First-principles data

HSE06+D3 predicts that a 2D sheet of TaNaBr₆ (C2/m) (N = 2 layers) has an energy of cleavage of 0.15 J/m^2.
r2SCAN+D3(BJ) gives a sheet of Hf3VS2Se6 (Cm) (1 layer) an energy of cleavage of 0.36 J/m^2.